DFT results

| formula | symmetry | case | theory | remark | result |
|---|---|---|---|---|---|
| rutile SnO2 | - | Nb_Sn-Ga_Sn associate, charge +1, spin 1/2, about Cs symmetry, nucleus: Sn with 6 O at 2.06 to 2.07 Å, 4.67 Å from the atom with the most spin | DD-PBE0 on HSE06 geometries | - | integrated spin magnetization in the atom's Voronoi volume 0.000 electrons |
| amorphous HfOF2 | - | reaction HfI2* + F* + SiI4(g) → HfI3* + SiFI3(g) at a top Hf atom (originally bonded to 6 F), 1.39 nm² surface cell | r2SCAN+rVV10 | not checked against measurements; a state may be metastable; one site of one small amorphous model | reaction energy for uptake of the ligand 0.02 eV |
| reaction NH3* + I* → NH2* + HI* on the W(110) surface | - | - | RPBE//rev-vdW-DF2 | not checked against measurements | reaction energy E_rxn, non-interacting separate adsorbates 1.62 eV |
| TiO2 | P42/mnm, #136 | rutile structure, shear on the (001) plane in the [010] direction, remaining stresses relaxed to zero | DFT (PBEsol) | the same calculation in r2SCAN missed its lab check; in r2SCAN an instability sets in before the peak | ideal shear strength τ_max (first peak of true stress vs. strain) 32.1 GPa |
| amorphous In-Ga-Zn oxide (In:Ga:Zn = 2:3:1) | - | Ga atom (neighbours O at 1.82, 1.82, 1.85 and 1.88 Å; nearest metal Zn at 2.95 Å; 2.29 Å from the defect) at interstitial H (charge +1; as a hydroxyl; nearest metals Ga at 2.3 Å, Ga at 2.5 Å, Ga at 2.5 Å, Ga at 2.9 Å and Zn at 3.0 Å) | LAK ΔSCF on r2SCAN geometries | not checked against measurements; a learned potential made the glass; includes a lasting rearrangement of the glass; without the cell's charged background, about 0.2 eV higher per unit of positive charge | Ga 2p BE shift vs. mean Ga BE of the defect-free film 0.57 eV |
| amorphous In-Zn oxide (In:Zn = 2:1) | - | O atom (bonded to 4 In; 2.91 Å from the defect) at an O vacancy (charge +2; the missing O was bonded to 3 In; nearest metals In at 2.0 Å, In at 2.3 Å, Zn at 3.3 Å, In at 3.3 Å and In at 3.6 Å) | DFT (r2SCAN) | not checked against measurements; a learned potential made the glass; the structure isn't a minimum in HSE06; includes a lasting rearrangement of the glass; without the cell's charged background, about 0.2 eV higher per unit of positive charge; with the core hole its sign may differ | initial-state oxygen 1s core-electron binding energy minus its mean value in the film without defects -0.20 eV; O 1s binding energy shift without final-state effects, relative to the same atom in the absence of the defect -0.14 eV |
| the reaction Rh(C2H4)2(acac)* → Rh(CH3C(O)CHC(CH2)O)(C2H4)2* + H* on Rh(211) precovered with 1.7 acac per nm² | - | 1.78 nm² cell, acac: acetylacetonate | rev-vdW-DF2 | this method missed its lab check on clean surfaces' barriers; any barrier to entering the layer is left out | TS energy vs. gas-phase reactant -0.78 eV |
| α-cristobalite SiO2(101) surface with 4.9 single silanol groups per nm² | - | band of the Hf-O stretch of O bonded to C and Hf (mixed with the O-C stretch of CH3 bonded to O; 2 modes per cell) at the reacting site before the step O-Hf(OMe)3* + H2S → O-Hf(OMe)2(SH)* + MeOH (earlier: Hf(OMe)4 monomer binds at O-H and loses OMe as MeOH), cell area 1.6 nm² | r2SCAN+rVV10 | such values missed their lab check in r2SCAN+rVV10; less sure, as it couples to atoms that were held | lowest harmonic frequency in the band 482 cm-1; highest harmonic normal-mode frequency within the band 503 cm-1; ω_harm for an E-field along the surface normal 496 cm-1; IR frequency in the harmonic approximation, with the E-field along the surface 485 cm-1 |
| Mo | Im-3m, #229 | cleavage through a sheet of Pb on Mo sites in the (100) plane, 2.52 Pb atoms/nm² (1 per 4 primitive surface cells), charge-neutral supercell, cleaved between atomic layers 1.58 Å apart | DFT (r2SCAN) | this method missed its lab check; r2SCAN probably overstates the clean faces' magnetism | segregation energy per Pb atom from the bulk to the relaxed fracture surface (negative for an embrittler) -4.25 eV; relaxed (W_sep − W_sep,pure)/W_sep,pure -25.2 % |
| amorphous InGaZnO4 surface with 6.9 OH groups per nm² | - | band of the Ga-O stretch of OH bonded to Ga (mixed with the bend of OH bonded to two Zn; the lower in wavenumber of 2 such; one mode per cell) at the reacting site before the step O-HfCl3* + H2O → O-HfCl2(OH)* + HCl (earlier: HfCl4 binds at O-H and loses Cl as HCl), cell area 1.2 nm² | DFT (PBEsol) | such values missed their lab check in r2SCAN+rVV10; one small patch, and a learned potential made the glass; other bonds also changed, which the equation doesn't show | harm. freq. 603 cm-1 |
| AlN | - | Sc_Al-Be_Al associate, charge +1, spin 1, about C1 symmetry, nucleus: Sc with 4 N at 2.02 to 2.14 Å, part of the defect, 3.77 Å from the atom with the most spin | hybrid DFT (HSE06) | transition-metal guests' couplings missed their lab check | ⁴⁵Sc isotropic hfc constant 36.9 MHz; anisotropic hyperfine constant b of ⁴⁵Sc (A∥ = a + 2b) 13.7 MHz |
| SrO(211) | Fm-3m, #225 | 15.8 Å slab model cleaved across an interlayer gap of 1.05 Å, relaxed with (1×1) periodicity, each face ending in Sr and O atoms | DFT (r2SCAN) | may depend on the slab's thickness; may be a surface state | E_vac − E_HOMO 2.16 eV |
| perovskite-type CaTiO3 co-doped on the Ca sublattice with 1 Bi and 1 Na per 8 formula units | - | lowest-energy ordering sampled, stress-free Pm structure, pseudocubic axes labeled so that a ≤ b ≤ c | r2SCAN+rVV10 | not checked against measurements | lattice parameter a 3.809 Å; unit cell parameter b 3.816 Å; lattice parameter c 3.829 Å; cell volume divided by the number of formula units 55.63 Å³ |
| a-Hf2Si2O5N2 | - | reaction Hf-N + H2 → Hf-H + H-N of one molecule with one Hf-N bond, for one representative 2.41 Å Hf–N bond, attacked Hf coordinated by 5 O and 3 N, leaving N by 2 Si and 2 Hf, at 90°, 97° and 129° to the breaking bond | rev-vdW-DF2 on r2SCAN+rVV10 geometries | barely checked against measurements; a learned potential made the glass; other bonds change too; probably about 0.2 eV too low, to judge by coupled cluster on molecules; the search is unsure in glasses with a metal; the attacked bond doesn't fully break; the product is barely a minimum | reaction barrier measured from the free molecule and the empty glass 2.42 eV; ETS − E(lowest state of the molecule beside the bond) 1.94 eV |
| amorphous indium zinc oxide with an atomic In:Zn ratio of 5:1 | - | O atom (bonded to 4 In; 3.23 Å from the defect) at an O vacancy (charge +2; the missing O was bonded to 2 In and 1 Zn; nearest metals Zn at 2.3 Å, In at 2.3 Å, In at 2.5 Å, Zn at 3.0 Å and Zn at 3.1 Å) | DFT (r2SCAN) | not checked against measurements; a learned potential made the glass; without the cell's charged background, about 0.2 eV higher per unit of positive charge; with the core hole its sign may differ | initial-state oxygen 1s core-electron binding energy minus its mean value in the film without defects 0.21 eV; O 1s binding energy shift without final-state effects, relative to the same atom in the absence of the defect 0.33 eV |
| (01-12) InF3 | - | ligand transfer F* + AlCl3 → Cl* + AlFCl2, which hands Cl to a top In atom (originally bonded to 6 F), 1.17 nm² surface cell | r2SCAN+rVV10 | this method missed its lab check on barriers; a higher saddle may lie on the way; a lower path may exist | activation energy from the adsorbed state 0.61 eV; ETS relative to the separated reactants -1.91 eV; reverse activation energy from the adsorbed products 0.13 eV |
| otherwise H-covered Al0.5Ga0.5N(0001) | - | reaction CH3* + H* → CH4(g) (recombinative desorption) at two neighbouring top atoms (Ga-CH3 and Ga-H), H on three top atoms in four, 1.02 nm² cell | r2SCAN+rVV10 | its k-points omit Γ, so the gap may be too wide; one random arrangement of the alloy | lowest unoccupied orbital energy of the slab on the vacuum scale after the step, once any gaseous product has left -4.20 eV |
| amorphous ZrO2 on an amorphous SiO2 substrate | - | O atom (bonded to 1 Si at 1.64 Å and 2 Zr at 2.13 to 2.23 Å; 4.9 Å from the defect's centre; 0.1 Å into the amorphous ZrO2 from the interface) at an O vacancy (charge +1; spin moment 1 μB; 2.8 Å into the amorphous ZrO2 from the interface) in a stack | PBEsol ΔSCF on HSE06 geometries | atoms' shifts narrowly missed their lab check; one small model of the interface; includes a wider rearrangement of the stack; atoms move off their sites | O 1s core-level shift in the initial-state approximation, relative to the average for atoms inside the amorphous ZrO2 in the absence of the defect 0.41 eV; core-hole relaxation contribution to the O 1s chemical shift vs. the defect-free a-ZrO2 interior average 0.55 eV |
| tetragonal SrTiO3 | - | Pt_Ti, charge -1, spin 1/2, about C1 symmetry, nucleus: O with 1 Ti at 1.88 Å, 1 Pt at 2.01 Å and 3 Sr at 2.63 to 2.90 Å, 2.01 Å from the atom with the most spin, mean of 2 alike | DD-PBE0 on HSE06 geometries | some of the distortion may be the host's own | ¹⁷O isotropic hyperfine coupling constant -14.0 MHz; anisotropic ¹⁷O hyperfine coupling constant b (A∥ = a + 2b) -2.16 MHz; ¹⁷O quadrupole coupling constant -5.36 MHz; integrated spin magnetization in the atom's Voronoi volume 0.011 electrons |
| bare Co(0001) | - | Zr atom (bonded to 4 Cl, and to 3 Co of the surface) of intact adsorbed ZrCl4, coverage 1.19 per nm² | r2SCAN+rVV10 | - | shortest Zr-Cl bond distance 2.49 Å; d_max(Zr–Cl) 2.61 Å; shortest Zr–Co_surf bond distance 2.28 Å; d_max(Zr–Co_surf) 3.14 Å; vertical distance above the highest heavy atom of the adsorbate-free surface 2.1 Å |
| amorphous gallium zinc oxide with an atomic Ga:Zn ratio of 1:2 | - | O atom (bonded to 1 Ga and 2 Zn; 3.44 Å from the defect) at interstitial H (charge -1; as H on metal; nearest metals Ga at 1.6 Å, Zn at 2.9 Å, Zn at 3.1 Å, Ga at 3.2 Å and Zn at 3.4 Å) | DFT (r2SCAN) | such values missed their lab check; a learned potential made the glass; usually not the lowest form at this charge | electric quadrupole coupling constant C_Q of the O-17 nucleus 4.69 MHz; ηQ 0.43 |
| layered hexagonal phase of AlN containing zinc at 16.7% and silicon at 16.7% of the cation sites, constrained to stay flat | - | lattice-matched in plane to wurtzite (0001), biaxially strained by +3%, one SQS supercell (Al32Zn8Si8N48) | DFT (PBEsol) | the same calculation in HSE06 missed its lab check | computed bandgap (counting any defect levels) 2.2 eV |
| extra Rh atom in H-free amorphous silicon oxycarbide with 9% C | - | defect charge 0, energetically preferred site of each cell, arithmetic mean over cells | DFT (r2SCAN) | this method missed its lab check; the glass is a bond-switching model | first-neighbour distance of the Rh atom 2.09 Å |
| MgO | - | Sc_Mg-Ga_Mg associate, charge +1, spin 1/2, about C2v symmetry, nucleus: Mg with 6 O at 2.08 to 2.11 Å, 4.13 Å from the atom with the most spin, mean of 2 alike | DD-PBE0 on HSE06 geometries | this charge is never the stable one; the isotropic part lacks core polarization | ²⁵Mg isotropic hyperfine coupling constant -4.00 MHz; axial component b of the ²⁵Mg hyperfine tensor (A∥ = A_iso + 2b) -0.24 MHz |